[HSE06] zircon-type hafnium silicate, (Al_Si + Y_Hf) complex, charge -1, spin 1/2, about Cs symmetry, nucleus: Hf with 8 O at 2.09 to 2.26 Å, 2.26 Å from the atom with the most spin (remark: the isotropic part lacks core polarization): principal component of A(¹⁷⁷Hf) with the smallest absolute value = -12.5 MHz, intermediate-magnitude principal value of the ¹⁷⁷Hf hyperfine tensor = -13.1 MHz, ¹⁷⁷Hf A-tensor eigenvalue of largest magnitude = -14.6 MHz
[HSE06] ordered Hf0.5Zr0.5O2 [Pc, no. 7], (Ti_Hf + Y_Zr) complex, polar orthorhombic phase, Hf and Zr in alternate (001) planes, charge 0, spin 1/2, about C1 symmetry, nucleus: Hf with 7 O at 2.09 to 2.25 Å, 2.11 Å from the atom with the most spin (remark: hardly checked against measurements for such a metal; a lower, rearranged state exists; the isotropic part lacks core polarization): principal component of A(¹⁷⁷Hf) with the smallest absolute value = -13.5 MHz, intermediate-magnitude principal value of the ¹⁷⁷Hf hyperfine tensor = -13.8 MHz, ¹⁷⁷Hf A-tensor eigenvalue of largest magnitude = -14.8 MHz
[HSE06] monoclinic hafnia, (Ba_Hf + W_Hf) complex, charge -1, spin 1/2, about C1 symmetry, nucleus: Hf with 7 O at 2.06 to 2.23 Å, 3.85 Å from the atom with the most spin (remark: hardly checked against measurements for such a metal; the isotropic part lacks core polarization): principal component of A(¹⁷⁷Hf) with the smallest absolute value = 16.4 MHz, intermediate-magnitude principal value of the ¹⁷⁷Hf hyperfine tensor = 16.5 MHz, ¹⁷⁷Hf A-tensor eigenvalue of largest magnitude = 19.6 MHz
[HSE06] bixbyite yttria, (Hf_Y + V_O) complex, charge 0, spin 1/2, on the Y site with 6 O at a mean 2.28 Å, about C1 symmetry, nucleus: Hf with 5 O at 2.06 to 2.23 Å, part of the defect, 4.1 Å from the atom with the most spin (remark: hardly checked against measurements for such a metal; the isotropic part lacks core polarization): principal component of A(¹⁷⁷Hf) with the smallest absolute value = 49.1 MHz, intermediate-magnitude principal value of the ¹⁷⁷Hf hyperfine tensor = 51.8 MHz, ¹⁷⁷Hf A-tensor eigenvalue of largest magnitude = 56.0 MHz
[HSE06] monoclinic zirconium dioxide [P21/c, no. 14], (Hf_Zr + N_O) complex, charge +2, spin 1/2, on the O site with 3 Zr at a mean 2.09 Å, about C1 symmetry, nucleus: Hf with 6 O at 2.06 to 2.25 Å and 1 N at 2.24 Å, part of the defect, 2.24 Å from the atom with the most spin (remark: the isotropic part lacks core polarization): principal component of A(¹⁷⁷Hf) with the smallest absolute value = -14.4 MHz, intermediate-magnitude principal value of the ¹⁷⁷Hf hyperfine tensor = -14.9 MHz, ¹⁷⁷Hf A-tensor eigenvalue of largest magnitude = -17.1 MHz